DFT results

acetylacetone (enol) adsorbed on chlorinated α-Al2O3(0001), with 5.1 terminal Cl and 5.1 bridging OH per nm² (non-dissociative adsorption, θ = 0.73 nm⁻²) was studied in r2SCAN+rVV10, where its substrate deformation energy E$_{def}$,sub equals 1.39 eV, its E$_{def}$(adsorbate) equals 0.16 eV, its interaction energy (E$_{int}$) of the distorted fragments, adsorbate and surface equals -2.73 eV and its adsorption energy contribution from nonlocal vdW correlation equals -0.54 eV.
Within r2SCAN+rVV10, EtSH adsorbed on Si(111), with one F on each top Si atom (non-dissociative adsorption, θ = 0.87 nm⁻²) (remark: an idealized termination) is found to have a substrate deformation energy E$_{def}$,sub of 0.18 eV, an E$_{def}$(adsorbate) of 0.02 eV, an interaction energy (E$_{int}$) of the distorted fragments, adsorbate and surface of -0.53 eV and an adsorption energy contribution from nonlocal vdW correlation of -0.24 eV.
Within r2SCAN+rVV10, ZrCp(NMe2)3 adsorbed on Ge(100)-(2×1), with one OH and one H on each dimer, and every OH on the same side of the row (non-dissociative adsorption, θ = 0.78 nm⁻²) (remark: at best metastable, as a reacted form is lower in r2SCAN+rVV10) is found to have a substrate deformation energy E$_{def}$,sub of 2.02 eV, an E$_{def}$(adsorbate) of 1.46 eV, an interaction energy (E$_{int}$) of the distorted fragments, adsorbate and surface of -4.60 eV and an adsorption energy contribution from nonlocal vdW correlation of -0.80 eV.
Within r2SCAN+rVV10, SiMe3(NMe2) adsorbed on α-cristobalite SiO2(101) with 4.9 OCH3 per nm² (non-dissociative adsorption, θ = 0.61 nm⁻²) (remark: at best metastable, as a reacted form is lower in r2SCAN+rVV10) is found to have a substrate deformation energy E$_{def}$,sub of 0.12 eV, an E$_{def}$(adsorbate) of 0.02 eV, an interaction energy (E$_{int}$) of the distorted fragments, adsorbate and surface of -0.63 eV and an adsorption energy contribution from nonlocal vdW correlation of -0.44 eV.
Within r2SCAN+rVV10, MeOH adsorbed on bare rutile GeO2(110) (coverage 0.93 per nm², intact) is found to have a substrate deformation energy E$_{def}$,sub of 0.51 eV, an E$_{def}$(adsorbate) of 0.13 eV, an interaction energy (E$_{int}$) of the distorted fragments, adsorbate and surface of -2.39 eV, an adsorption energy contribution from nonlocal vdW correlation of -0.26 eV, a change in vibrational zero-point energy (ZPE) due to adsorption of 0.08 eV and a highest normal-mode wavenumber of the adsorbate in the harmonic approximation of 3167 cm-1.
MoCl$_5$ on monoclinic HfO$_2$(001) after fluorination to 7.6 bridging F per square nanometre (non-dissociative adsorption, θ = 0.95 nm⁻²) was studied in r2SCAN+rVV10 (remark: one of several forms of this termination; the surface is metastable, as it has a lower form), where its substrate deformation energy E$_{def}$,sub equals 1.27 eV, its E$_{def}$(adsorbate) equals 1.86 eV, its interaction energy (E$_{int}$) of the distorted fragments, adsorbate and surface equals -4.91 eV, its adsorption energy contribution from nonlocal vdW correlation equals -0.71 eV, its change in vibrational zero-point energy (ZPE) due to adsorption equals 0.04 eV and its highest normal-mode wavenumber of the adsorbate in the harmonic approximation equals 408 cm-1.
atomic N adsorbed on bare tetragonal SrTiO3(001), TiO2-ended (coverage of 0.83 nm⁻²) was studied in r2SCAN+rVV10 (remark: the real surface's reconstruction is left out; a bond of the surface opens), where its substrate deformation energy E$_{def}$,sub equals 2.76 eV, its interaction energy (E$_{int}$) of the distorted fragments, adsorbate and surface equals -5.22 eV, its adsorption energy contribution from nonlocal vdW correlation equals -0.09 eV, its change in vibrational zero-point energy (ZPE) due to adsorption equals 0.10 eV and its highest normal-mode wavenumber of the adsorbate in the harmonic approximation equals 1240 cm-1.
Within r2SCAN+rVV10, TaCl$_5$ on the unpassivated (10$\bar{1}$0) face of wurtzite ZnO (non-dissociative adsorption, θ = 0.75 nm⁻²) (remark: at best metastable, as a reacted form is lower in r2SCAN+rVV10; a bond of the surface opens) is found to have a substrate deformation energy E$_{def}$,sub of 4.72 eV, an E$_{def}$(adsorbate) of 5.46 eV, an interaction energy (E$_{int}$) of the distorted fragments, adsorbate and surface of -14.14 eV, an adsorption energy contribution from nonlocal vdW correlation of -0.66 eV, a change in vibrational zero-point energy (ZPE) due to adsorption of 0.04 eV and a highest normal-mode wavenumber of the adsorbate in the harmonic approximation of 351 cm-1.